Computed values

TiCoBi in F-43m was studied in r2SCAN meta-GGA, where its rms displacement along one axis at 0 K (Ti) equals 0.042 Å, its rms displacement along one axis at 0 K (Co) equals 0.039 Å and its rms displacement along one axis at 0 K (Bi) equals 0.029 Å.
Ba2NiIrO6 in Fm-3m was studied in r2SCAN+U, where its rms displacement along one axis at 0 K (Ba) equals 0.034 Å, its rms displacement along one axis at 0 K (Ni) equals 0.040 Å, its rms displacement along one axis at 0 K (Ir) equals 0.025 Å and its rms displacement along one axis at 0 K (O) equals 0.058 Å.
Within r2SCAN+U, chromic sulphate (Cr2(SO4)3) in R-3 is found to have a rms displacement along one axis at 0 K (Cr) of 0.038 Å, a rms displacement along one axis at 0 K (S) of 0.039 Å and a rms displacement along one axis at 0 K (O) of 0.060 Å.
Cs3NpO4(OH)2·3H2O in C2/c was studied in r2SCAN meta-GGA, where its rms displacement along one axis at 0 K (Cs) equals 0.049 Å, its rms displacement along one axis at 0 K (Np) equals 0.034 Å, its rms displacement along one axis at 0 K (O) equals 0.076 Å and its rms displacement along one axis at 0 K (H) equals 0.139 Å.
Within r2SCAN meta-GGA, Hf6Co7Al16 in Fm-3m is found to have a rms displacement along one axis at 0 K (Hf) of 0.031 Å, a rms displacement along one axis at 0 K (Co) of 0.040 Å and a rms displacement along one axis at 0 K (Al) of 0.047 Å.
Within r2SCAN meta-GGA, Cu2Cr3SnS8 in R-3m is found to have a rms displacement along one axis at 0 K (Cu) of 0.047 Å, a rms displacement along one axis at 0 K (Cr) of 0.042 Å, a rms displacement along one axis at 0 K (Sn) of 0.037 Å and a rms displacement along one axis at 0 K (S) of 0.048 Å.
Within r2SCAN+U, V2Si4O11 in P-1 is found to have a rms displacement along one axis at 0 K (V) of 0.040 Å, a rms displacement along one axis at 0 K (Si) of 0.041 Å and a rms displacement along one axis at 0 K (O) of 0.057 Å.
Within r2SCAN+U, InSnMoO6 in P42nm is found to have a rms displacement along one axis at 0 K (In) of 0.032 Å, a rms displacement along one axis at 0 K (Sn) of 0.030 Å, a rms displacement along one axis at 0 K (Mo) of 0.030 Å and a rms displacement along one axis at 0 K (O) of 0.054 Å.
Within r2SCAN meta-GGA, MgCr2Se4 in Fd-3m is found to have a rms displacement along one axis at 0 K (Mg) of 0.057 Å, a rms displacement along one axis at 0 K (Cr) of 0.042 Å and a rms displacement along one axis at 0 K (Se) of 0.041 Å.
Within r2SCAN meta-GGA, YFe4Ge2 in P4_2/mnm is found to have a rms displacement along one axis at 0 K (Y) of 0.038 Å, a rms displacement along one axis at 0 K (Fe) of 0.045 Å and a rms displacement along one axis at 0 K (Ge) of 0.040 Å.
Cs2BeSe2 in Cmmm was studied in r2SCAN+rVV10, where its rms displacement along one axis at 0 K (Cs) equals 0.054 Å, its rms displacement along one axis at 0 K (Be) equals 0.080 Å and its rms displacement along one axis at 0 K (Se) equals 0.059 Å.
NiRhP in P4/nmm was studied in r2SCAN meta-GGA, where its rms displacement along one axis at 0 K (Ni) equals 0.039 Å, its rms displacement along one axis at 0 K (Rh) equals 0.036 Å and its rms displacement along one axis at 0 K (P) equals 0.044 Å.
Within r2SCAN+U, MnFeGaO4 in Imma is found to have a rms displacement along one axis at 0 K (Mn) of 0.042 Å, a rms displacement along one axis at 0 K (Fe) of 0.039 Å, a rms displacement along one axis at 0 K (Ga) of 0.037 Å and a rms displacement along one axis at 0 K (O) of 0.053 Å.
GeV2O4F2 in Pnma was studied in r2SCAN+U, where its rms displacement along one axis at 0 K (Ge) equals 0.034 Å, its rms displacement along one axis at 0 K (V) equals 0.038 Å, its rms displacement along one axis at 0 K (O) equals 0.053 Å and its rms displacement along one axis at 0 K (F) equals 0.062 Å.
Within r2SCAN+rVV10, GaAlBi2 in R3m is found to have a rms displacement along one axis at 0 K (Ga) of 0.048 Å, a rms displacement along one axis at 0 K (Al) of 0.056 Å and a rms displacement along one axis at 0 K (Bi) of 0.037 Å.
ferrite (elemental iron) was studied in r2SCAN meta-GGA, where its rms displacement along one axis at 0 K (Fe) equals 0.040 Å.
ThCl4 in I41/a was studied in r2SCAN+rVV10, where its rms displacement along one axis at 0 K (Th) equals 0.033 Å and its rms displacement along one axis at 0 K (Cl) equals 0.058 Å.
Within r2SCAN+rVV10, AcBrClF in R3m is found to have a rms displacement along one axis at 0 K (Ac) of 0.035 Å, a rms displacement along one axis at 0 K (Br) of 0.051 Å, a rms displacement along one axis at 0 K (Cl) of 0.059 Å and a rms displacement along one axis at 0 K (F) of 0.065 Å.
Ca3SnH2 in Cmcm was studied in r2SCAN meta-GGA, where its rms displacement along one axis at 0 K (Ca) equals 0.057 Å, its rms displacement along one axis at 0 K (Sn) equals 0.043 Å and its rms displacement along one axis at 0 K (H) equals 0.134 Å.
Within r2SCAN+rVV10, MgCdTeSe in R3m is found to have a rms displacement along one axis at 0 K (Mg) of 0.063 Å, a rms displacement along one axis at 0 K (Cd) of 0.048 Å, a rms displacement along one axis at 0 K (Te) of 0.043 Å and a rms displacement along one axis at 0 K (Se) of 0.047 Å.
Ba2ZnSnS5 in Cmc2_1 was studied in r2SCAN+rVV10, where its rms displacement along one axis at 0 K (Ba) equals 0.041 Å, its rms displacement along one axis at 0 K (Zn) equals 0.050 Å, its rms displacement along one axis at 0 K (Sn) equals 0.039 Å and its rms displacement along one axis at 0 K (S) equals 0.054 Å.
Within r2SCAN meta-GGA, EuFe2P2 in I4/mmm is found to have a rms displacement along one axis at 0 K (Eu) of 0.037 Å, a rms displacement along one axis at 0 K (Fe) of 0.042 Å and a rms displacement along one axis at 0 K (P) of 0.049 Å.
DyAsO4 in I41/amd was studied in r2SCAN meta-GGA, where its rms displacement along one axis at 0 K (Dy) equals 0.030 Å, its rms displacement along one axis at 0 K (As) equals 0.033 Å and its rms displacement along one axis at 0 K (O) equals 0.058 Å.
Cs2Pb(NO3)2Cl2 in I4_1/amd was studied in r2SCAN meta-GGA, where its rms displacement along one axis at 0 K (Cs) equals 0.055 Å, its rms displacement along one axis at 0 K (Pb) equals 0.039 Å, its rms displacement along one axis at 0 K (N) equals 0.063 Å, its rms displacement along one axis at 0 K (Cl) equals 0.071 Å and its rms displacement along one axis at 0 K (O) equals 0.080 Å.